DFT results

Crystal; Symmetry; Functional; Remark; Total magnetic moment per atom [μB per atom]
Cs2Sr2BiAs; #99; r2SCAN+rVV10; -; 0.00
RbB2F7; P1; r2SCAN+rVV10; -; 0.00
Cs2Rh2AuBi2; #139; r²SCAN; -; 0.00
NiAs-type PtSn; -; r²SCAN; -; 0.00
CaTiN2; #129; HSE; -; 0.00
Li2UF6; #157; HSE; -; 0.00
BiO(HCO2); #11; r²SCAN; -; 0.00
Sb4O5; P3m1; r²SCAN; -; 0.00
Tl2BiInS4; #74; r²SCAN; -; 0.00
CaNiGa2; Cmcm; GGA-PBEsol; -; 0.00
LuAgO2; #194; r²SCAN; -; 0.00
ScInS2; #194; r²SCAN; -; 0.00
ScTiN2; P63/mmc; r²SCAN; -; 0.00
MgPdGeO4; #74; r²SCAN; -; 0.00
KW2O6; #83; r²SCAN; the magnetic order is undecided; 0.02
CeOsAsN; #129; r²SCAN; -; 0.00
Tb2RhSi3; #191; r²SCAN; 4f moments left out; 0.00
SrYCuAs2; R3m; r²SCAN; -; 0.00
RhPd3H4; Pm-3m; GGA-PBEsol; -; 0.00
Lu7Y2Cu6; #139; r²SCAN; -; 0.00
AgVO3; #26; r²SCAN; -; 0.00
LiLa3Bi5; #193; DFT-LDA; -; 0.00
LuAlB2O6; #15; r²SCAN; -; 0.00
BiBr3; Pnnm; r2SCAN+D4; -; 0.00